Computed values

## cesium strontium bromide [Pnma, orthorhombic]
r²SCAN results
E_f: -2.29 eV/atom

## HgBeCl4 [P42/m]
r2SCAN+rVV10 results
E_f: -1.18 eV/atom

## Tl2ZnGeSe4 [I-42m]
r2SCAN+rVV10 results
E_f: -0.54 eV/atom

## NaLiS [P6_3/mmc, hexagonal]
r²SCAN results
E_f: -1.35 eV/atom

## K3NaP2O6F2 [P-3m1, trigonal]
r2SCAN+rVV10 results
E_f: -2.65 eV/atom

## LaMgPd [P-62m, hexagonal]
r²SCAN results
E_f: -0.67 eV/atom

## TaRu [P4/mmm]
r²SCAN results
E_f: -0.35 eV/atom

## Tl2Ca2O3 [R-3m, rhombohedral]
HSE results
E_f: -1.93 eV/atom

## BaAu4Cd2 [I4/mmm, tetragonal]
r²SCAN results
E_f: -0.49 eV/atom

## Mn2SbBr [R-3m, rhombohedral]
r2SCAN+rVV10 results
E_f: -0.33 eV/atom

## LaPaN2Se [Amm2, orthorhombic]
r²SCAN results
E_f: -2.09 eV/atom

## LiH2SeI [Pmma, orthorhombic]
r2SCAN+rVV10 results
E_f: -0.53 eV/atom

## Na4ZnPCl3 [P-3m1, trigonal]
r2SCAN+rVV10 results
E_f: -1.61 eV/atom

## Eu4Pd7Ge6 [Im-3m]
r²SCAN results
E_f: -0.73 eV/atom

## Na5O2Cl [I4/mcm, tetragonal]
r2SCAN+rVV10 results
E_f: -1.46 eV/atom

## HfSeS2 [P-1]
HSE06+D3 results
E_f: -1.35 eV/atom